Calculated properties

Compound & System & Theory & Result \\
\hline
gaseous ZrF(OH)2 & name: fluorodihydroxozirconium & ωB97M-V//ωB97X-D3(BJ) & Zr 5s share of the extra electron's orbital in the relaxed anion 49 %; Zr 4d share of the extra electron's orbital in the relaxed anion 42 %; share of the extra electron's orbital in the relaxed anion that lies outside the free atoms' occupied shells 6 %; root-mean-square radius of the extra electron's orbital in the relaxed anion 2.3 Å \\
gaseous ZrCl(NMe2) & name: chloro(dimethylamido)zirconium & ωB97M-V//ωB97X-D3(BJ) & Zr 5s share of the extra electron's orbital in the relaxed anion 62 %; Zr 4d share of the extra electron's orbital in the relaxed anion 29 %; share of the extra electron's orbital in the relaxed anion that lies outside the free atoms' occupied shells 7 %; root-mean-square radius of the extra electron's orbital in the relaxed anion 2.5 Å \\
gaseous ZrHF & name: fluorohydridozirconium & ωB97M-V//ωB97X-D3(BJ) & Zr 5s share of the extra electron's orbital in the relaxed anion 61 %; Zr 4d share of the extra electron's orbital in the relaxed anion 23 %; share of the extra electron's orbital in the relaxed anion that lies outside the free atoms' occupied shells 13 %; root-mean-square radius of the extra electron's orbital in the relaxed anion 2.5 Å \\
gaseous ZrS & name: zirconium monosulfide & ωB97M-V//ωB97X-D3(BJ) & Zr 5s share of the extra electron's orbital in the relaxed anion 79 %; Zr 4d share of the extra electron's orbital in the relaxed anion 6 %; share of the extra electron's orbital in the relaxed anion that lies outside the free atoms' occupied shells 12 %; root-mean-square radius of the extra electron's orbital in the relaxed anion 2.5 Å \\
gaseous Zr(NH2)2 & name: diamidozirconium & ωB97M-V//ωB97X-D3(BJ) & Zr 5s share of the extra electron's orbital in the relaxed anion 64 %; Zr 4d share of the extra electron's orbital in the relaxed anion 18 %; share of the extra electron's orbital in the relaxed anion that lies outside the free atoms' occupied shells 14 %; root-mean-square radius of the extra electron's orbital in the relaxed anion 2.8 Å \\
gaseous ZrF3 & name: zirconium trifluoride & ωB97M-V//ωB97X-D3(BJ) & Zr 5s share of the extra electron's orbital in the relaxed anion 51 %; Zr 4d share of the extra electron's orbital in the relaxed anion 45 %; root-mean-square radius of the extra electron's orbital in the relaxed anion 2.1 Å \\